Simulation summary

## O vacancy with 2 neighboring O replaced by 2 N, near the a-Al2O3/a-InGa3Zn2O8 interface, 0.7 Å into the amorphous Al2O3 from interface 1
DFT-HSE06 results
remark: one site in one model; a metastable level; the glass itself may hold the carrier; the defect moves or rebonds away from this site; includes a wider rearrangement of the stack; an unsure charge correction; a broken-symmetry spin state; this method missed its lab check
transition level above valence band of amorphous InGa3Zn2O8 (+5/+4): 0.43 eV

## interstitial oxygen near the interface between amorphous HfO2 and the underlying amorphous InGa3Zn2O8, 3.1 Å into the amorphous HfO2 from interface 1, bonded to 1 Hf + 2 O at charge +2, bonded to 4 Hf at charge -2
TASK results
remark: one site in one model; the defect moves or rebonds away from this site; the same calculation in HSE06 missed its lab check
transition level above valence band of amorphous InGa3Zn2O8 (+1/0): 1.00 eV